Simulation summary

O adsorbed on clean InP(110), coverage 0.7 nm⁻², 1.47 nm² cell
functional: r²SCAN+rVV10
remark: this coverage is unstable against its neighbours, or a lower structure was missed
mean QTAIM (Bader) atomic charge of added O bonded to 1 P: -1.43 e
d(O-P), mean for added O bonded to 1 P: 1.511 Å

free-standing α-Al2O3(0001) thin film (corundum, R-3c, 7 cation layers), indexed on a 4.8 × 4.8 × 13.0 Å cell, 2×2 cell, bare, doped with 1 La for Al per 78 Å² cell, dopants in the outermost cation layer
functional: r²SCAN+rVV10
remark: this method missed its lab check
E_seg vs. slab center (negative favors segregation): -4.804 eV per La

regular Si atom (as a self-trapping site) near the interface of HfO2/SiO2 on Si(001), 2.5 Å into the amorphous SiO2 from interface 4, the lower (001) face of Si against SiO2, at a site bonded to 4 O
functional: TASK
remark: one site in one model; shallow levels aren't counted
q for all EF within the Si band gap: 0.00 e

α-cristobalite SiO2(101) with 4.9 F per nm², C atom (in C2H6N; bonded to 3 H and N; one of 2 alike) of reacted Zr(NMe2)4 (split into C6H18FN3Zr (with F from the slab, on O and Si) and C2H6N (on Si)), coverage 0.61 per nm²
functional: HSE06 ΔSCF on r²SCAN+rVV10 geometries
remark: not checked against measurements; other products may be lower
C 1s CLS relative to gas-phase Zr(NMe2)4 reference (C bonded to 3 H and N, mean over 8 atoms): 0.92 eV

beta-trisilicon tetranitride, pair made of substitutional Al on the Si site and substitutional Hf on the Si site (AlSi–HfSi), charge 0, spin 1/2, about Cs symmetry, nucleus: Si with 4 N at 1.69 to 1.77 Å, 3.39 Å from the atom with the most spin, mean of 2 alike
functional: HSE06
remark: the isotropic part lacks core polarization
smallest-magnitude principal value of the ²⁹Si hyperfine tensor: 3.70 MHz
²⁹Si principal hyperfine coupling constant (intermediate in magnitude): 5.07 MHz
²⁹Si A-tensor eigenvalue of greatest magnitude: 5.27 MHz

diffusion of the interstitial F along the Σ11 (113)[1-10] symmetric tilt grain boundary in fluorite NiSi2
functional: GGA-PBEsol
remark: not checked against measurements; some host atoms leave their sites in the lowest form
migration barrier Em, [1-10] direction: 1.65 eV
migration barrier Em, [33-2] direction: 2.05 eV
minimum migration barrier over directions, relative to the bulk value: 0.49 eV
migration barrier in the easiest direction minus the bulk's, plus the segregation energy: -1.56 eV

OH-terminated anatase TiO2(001) (4.7 terminal OH nm⁻²), C atom (bonded to 3 H and N; 5.4 Å above the adsorbate-free surface's top heavy atom; one of 4 alike) of intact adsorbed HfCp(NMe2)3, coverage 0.78 per nm²
functional: PBEsol ΔSCF on r²SCAN+rVV10 geometries
remark: its lab check passed, but had no case like this; the real surface's full reconstruction is left out; at best metastable, as a reacted form is lower
BE(C 1s) relative to E_vac of the surface prior to adsorption (single-line experimental calibration): 291.18 eV

a single Al adatom on monolayer h-BN
functional: GGA-PBEsol
remark: the same calculation in r2SCAN+rVV10 missed its lab check on barriers
lowest-barrier direction's hop activation energy: 0.053 eV

solid MnSn(C12H26N2)(C5H5)(CO)2 (C12H26N2 has SMILES CC([N-]C(C)(C)C)C(C)[N-]C(C)(C)C), molecular crystal, space group P21/c, 4 formula units per primitive cell, an ordered model of a disordered crystal
functional: rev-vdW-DF2
mean distance between bonded manganese and carbon atoms: 2.032 Å
mean distance between bonded tin and nitrogen atoms: 2.048 Å
mean distance between bonded manganese and tin atoms: 2.486 Å
nearest O–H distance between neighboring molecules: 2.40 Å
shortest intermolecular d(H···H): 2.12 Å
nearest C–H distance between neighboring molecules: 2.74 Å

scission by aqueous HF2⁻ of the Sn–N bond in a Sn(OH)3-NHSn(OH)3 cluster modeling the oxidized surface of tin nitride, 3 further explicit waters, etchant at 1 mol/L, a path on which the metal first binds the new group
functional: r²SCAN-D4/SMD//B3LYP-D4
remark: this method missed its lab check; the metal has fewer neighbors than in many solids, so may react far more easily than its film; the metal may hold too few waters; ωB97M-V's barriers on metals are below measured ones; forms with a further bridge, which can be much lower, were left out
activation free energy at 25 °C (largest rise from the reactants or any earlier minimum): 75.3 kJ/mol
log10 of the Eyring rate constant per bond (s⁻¹) at 25 °C and 1 M etchant: -0.4

wurtzite GaN (P63mc), Fe on Ga's site next to interstitial N, charge -1, spin 3/2, about Cs symmetry, nucleus: N with 3 Ga at 1.91 Å and 1 Fe at 2.10 Å, 2.1 Å from the atom with the most spin
functional: r²SCAN on HSE06 geometries
remark: in a test radical the isotropic part was over 25% off the all-electron value
¹⁴N isotropic hyperfine coupling constant: 8.02 MHz
axial part b of the ¹⁴N hyperfine interaction (A∥ = a_iso + 2b): 1.02 MHz

Bi3SbTe6 (R-3m), interstitial W atom (W_i), an ordered alloy
functional: DD-RSH-CAM
remark: a lower state may be missing; this method missed its lab check
most positive thermodynamically stable charge state: 3 e
lowest stable defect charge state: 0.00 e

reaction Co(acac)3* + H* → Co(acac)2* + Hacac* on Co/Si-terminated CoSi2(110), Hacac: acetylacetone (enol), acac: acetylacetonate
functional: harmonic transition-state theory on optB88-vdW//rev-vdW-DF2
remark: the same calculation in rev-vdW-DF2 missed its lab check on barriers; only an estimate, as no saddle converged
lg(kf/s⁻¹) at 200 °C, site-normalised, unit coverages: 3.5
lg(kf/s⁻¹) at 300 °C, site-normalised, unit coverages: 5.3
lg(kf/s⁻¹) at 400 °C, site-normalised, unit coverages: 6.6
log10 of the reverse rate constant in s⁻¹ at 300 °C, per site at unit coverages: -8.2

thermal ALD of Cu on Cu(111) from Cu(P(CH3)3)Cp, then HI, then H2, doses: 10 Pa for 2 s then 100 Pa for 10 s then 100 Pa for 10 s, with 5 s purges
functional: a mean-field microkinetic model on RPBE//rev-vdW-DF2 (worse than guessing on published processes)
remark: this model missed its lab check; the precursor already loosens a ligand as it lands; the model has no sink for the precursor's carbon, so any that stays limits growth; no growth of Cu; that may be false, as this functional puts deposition too far uphill
net growth per cycle (GPC) of Cu at 100 °C: 0.00 atoms/nm²
net growth per cycle (GPC) of Cu at 200 °C: -0.011 atoms/nm²

amorphous InGaZnO_x (In/Ga/Zn molar ratio 1/1/4), In atom (bonded to 5 O; to 6 O without the defect; 2.44 Å from the defect) at an O vacancy holding one H (charge +1; as H on metal; the missing O was bonded to 1 In and 3 Zn; nearest metals Zn at 1.8 Å, Zn at 1.8 Å, Zn at 2.0 Å, In at 2.4 Å and Ga at 3.6 Å)
functional: r²SCAN
remark: not checked against measurements; a learned potential made the glass; without the cell's charged background, about 0.2 eV higher per unit of positive charge; with the core hole its sign may differ
initial-state indium 1s core-electron binding energy minus its mean value in the film without defects: -0.23 eV
change in the atom's initial-state In 1s binding energy on introducing the defect: 0.42 eV

RuSi (Pm-3m), dissolved Mo, rich limits set by the pure elements or spontaneous vacancies, ignoring other compounds
functional: r²SCAN
remark: not checked against measurements; this route is in doubt
Ru-rich equilibrium activation enthalpy of interstitial diffusion, with its most stable site as the zero of energy: 9.50 eV
Si-rich equilibrium activation enthalpy of interstitial diffusion, with its most stable site as the zero of energy: 9.77 eV

tin(IV) oxide (SnO2) (P42/mnm), rutile-type structure, in tension along [110], other stresses relaxed
functional: r²SCAN
lateral strain in the [001] direction at 1% elongation: -0.4 %
lateral strain in the [001] direction at 2.5% elongation: -0.9 %
lateral strain in the [001] direction at 5% elongation: -1.6 %
lateral strain in the [001] direction at 7.5% elongation: -2.2 %

HCO adsorbed on Rh(111) precovered with 11.9 F per nm², 1.01 nm² cell
functional: RPBE//rev-vdW-DF2
remark: the same calculation in rev-vdW-DF2 missed its lab check on clean surfaces; an adsorbed state may be short-lived
E_f [CH4(g)/H2O(g)/H2(g) reference]: 3.01 eV
shift in adsorption energy vs. the clean surface (positive if weaker): 1.10 eV

interstitial H near the interface of pseudomorphic Si on Si0.75Ge0.25(001), 6.8 Å into the Si from interface 1, bonded to 2 Si at charge +1, bonded to 1 Si at charge -1
functional: HSE06
remark: one site in one model; this method missed its lab check
isotropic part of the 29Si hyperfine tensor at the atom with the largest spin, charge state 0: -115.0 MHz

gaseous TiCpMe2, name: (cyclopentadienyl)dimethyltitanium
functional: G0W0@ωB97X-D3(BJ)//ωB97X-D3(BJ)
remark: not checked against measurements
IE of occupied level 13, numbered from the top with degenerate levels merged: 22.7 eV
IE of occupied level 14, numbered from the top with degenerate levels merged: 27.2 eV

a-InGaZnO (In:Ga:Zn = 1:2:1) with one O atom replaced by Cl, at an O site originally bonded to Ga at 1.84 Å, Ga at 1.93 Å, In at 2.10 Å, Zn at 2.30 Å
functional: HSE06
remark: a learned potential made the glass; not checked against measurements; one site in one model; includes a lasting rearrangement of the glass
Fermi level, counted upwards from the conduction band minimum, at which the ion takes two electrons and parts into a neutral O vacancy and a distant ion (charge +1): 0.40 eV

amorphous InGaZnO4 with a surface OH density of 6.9 nm⁻², band of the C-H stretch of CH bonded to two C and O (one mode per cell) at the reacting site after the step O-AlMe(OiPr)* + H2O → O-Al(OH)(OiPr)* + CH4 (earlier: AlMe2(OiPr) monomer binds at O-H and loses Me as CH4), 1.2 nm² cell
functional: GGA-PBEsol
remark: one small patch, and a learned potential made the glass; the product may have lower forms
avg. bond length (stretching bonds): 1.108 Å

sapphire (aluminum(III) oxide), pair made of substitutional Ge on the Al site and an O self-interstitial (Ge_Al–O_i), charge 0, spin 1/2, about C1 symmetry, nucleus: Ge with 6 O at 1.83 to 2.03 Å, part of the defect, 2.77 Å from the atom with the most spin
functional: HSE06
remark: this charge is never the stable one; the isotropic part lacks core polarization
germanium-73 hyperfine tensor eigenvalue closest to zero: 8.38 MHz
principal HFCC A(⁷³Ge), intermediate in magnitude: 8.45 MHz
principal ⁷³Ge HFCC of greatest magnitude: 9.08 MHz

α-quartz GeO2 (P3121), Hf on Ge's site next to a vacancy of O, in its lowest form at each charge
functional: r²SCAN
remark: not checked against measurements
P_min (q = +2, EF at VBM), lowest principal value of the elastic dipole tensor Pij (P > 0 for expansion): -3.1 eV
elastic dipole tensor, middle principal component, q = +2, EF at VBM, positive if the defect expands the lattice: 0.7 eV
maximum principal elastic dipole, charge +2, EF − E_VBM = 0 (positive for expansion): 10.8 eV